Computed values

monoclinic HfO2 (space group P21/c), Si on Hf's site next to interstitial O, charge +1, spin 1/2, about C1 symmetry, nucleus: Hf with 7 O at 2.05 to 2.21 Å, 2.98 Å from the atom with the most spin | r2SCAN on HSE06 geometries | N↑ − N↓ in the atom's Voronoi cell 0.001 electrons
silicon-I, Te–vacancy pair (Te<sub>Si</sub>–V<sub>Si</sub>), charge +1, spin 1/2, about Cs symmetry, nucleus: Si with 4 Si at 2.34 to 2.38 Å, 5.94 Å from the atom with the most spin, mean of 2 alike | PBEsol on HSE06 geometries | N↑ − N↓ in the atom's Voronoi cell 0.023 electrons
4H-SiC (space group P63mc), Cr on Si's site, 4H polytype, charge +1, spin 1/2, on the hexagonal site of Si, about C1 symmetry, nucleus: Si with 4 C at 1.88 to 1.91 Å, 3.1 Å from the atom with the most spin, mean of 3 alike | PBEsol on HSE06 geometries | N↑ − N↓ in the atom's Voronoi cell 0.005 electrons
alpha-quartz SiO2 (space group P3221), Be on Si's site, charge -1, spin 1/2, about C1 symmetry, nucleus: Si with 4 O at 1.61 to 1.63 Å, 3.51 Å from the atom with the most spin | r2SCAN on HSE06 geometries | N↑ − N↓ in the atom's Voronoi cell 0.003 electrons
diamond-cubic Ge (space group Fd-3m), B on Ge's site next to a vacancy of Ge, at the measured lattice, charge 0, spin 1/2, about Cs symmetry, nucleus: Ge with 3 Ge at 2.47 to 2.54 Å, 3.61 Å from the atom with the most spin, mean of 2 alike | DD-PBE0 on HSE06 geometries (remark: sensitive to the k-mesh) | N↑ − N↓ in the atom's Voronoi cell 0.032 electrons
β-silicon nitride, Al–O complex (Al<sub>Si</sub>–O<sub>i</sub>), charge 0, spin 1/2, about C1 symmetry, nucleus: Si with 4 N at 1.72 to 1.74 Å, 3.07 Å from the atom with the most spin | PBEsol on HSE06 geometries | N↑ − N↓ in the atom's Voronoi cell 0.003 electrons
A-lanthanum oxide, C-on-La substitution (C<sub>La</sub>), charge +3, spin 1, about C1 symmetry, nucleus: La with 7 O at 2.29 to 2.71 Å, 6.38 Å from the atom with the most spin | HSE (remark: a lower, rearranged state exists; not fully relaxed) | N↑ − N↓ in the atom's Voronoi cell 0.016 electrons | s-projected spin magnetization within the atom's PAW sphere 0.002 electrons | PAW-sphere p spin population of the atom 0.013 electrons | d contribution to the site's PAW-sphere spin magnetisation -0.002 electrons | f-electron spin density integrated over the atomic PAW sphere 0.004 electrons